DFT results

gaseous NiCl2(NMe3) by PBE0-D3(BJ) → interatomic distance between the central nickel atom and the chlorine atom of the ligand 2.132 Å, interatomic distance between the central nickel atom and the nitrogen atom of the ligand 2.042 Å, intrinsic atomic orbital partial charge on the central nickel 1.14 e, net atomic charge of the central nickel atom by Bader partitioning 1.08 e